DFT results

1. Nb5Si3 in P63/mcm, hexagonal, Fe-for-Si substitution, site fraction 1/12: PBEsol substitution energy E_sub 1.83 eV
2. ZnCaAsCl, Te-for-Cl substitution in a sheet, site fraction 1/8: PET-OMat-S (machine-learned potential) substitution energy E_sub 2.82 eV
3. pyrite-type RuO2, Cu-for-Ru substitution, site fraction 1/8: r2SCAN+SOC substitution energy E_sub 2.05 eV
4. HfSn3S3Se5 in P3m1, Cl substituting for S (site 3 of 3), 1 in 9: PET-OMat-S+D3(BJ) (machine-learned potential) substitution energy E_sub -0.57 eV
5. Cd4SiSe6 in Cc, monoclinic, Al-for-Si substitution, site fraction 1/4: r2SCAN+D4 (remark: doubtful: it includes the strain energy of another functional's geometry) substitution energy E_sub 0.31 eV
6. NiTi2B2 in P4/mbm, tetragonal, Pd-for-Ni substitution, site fraction 1/8: PBEsol substitution energy E_sub 0.16 eV
7. eta-Fe5Si3, Ir-for-Fe substitution (8-fold site), site fraction 1/20: PET-OMat-S (machine-learned potential) substitution energy E_sub 0.62 eV
8. Sn5RhLa in P4/mmm, tetragonal, In-for-Sn substitution (11-fold site), site fraction 1/20: PET-OMat-S (machine-learned potential) substitution energy E_sub -0.14 eV
9. L21 AlRu2Nb, Bi-for-Nb substitution, site fraction 1/8: PET-MAD-S 1.6 (machine-learned potential) substitution energy E_sub 2.96 eV
10. Sn3Pd4LaBa2 in C222, orthorhombic, Ca-for-Ba substitution, site fraction 1/6: MACE-MPA-0 (machine-learned potential) substitution energy E_sub 0.16 eV
11. Ga4TeS3 in Cm, Se substituting for S (site 1 of 3), 1 in 12: HSE06+D3(BJ) substitution energy E_sub 0.25 eV
12. stannite SnCdCu2Te4, Se-for-Cd substitution, site fraction 1/4: PBEsol substitution energy E_sub 1.74 eV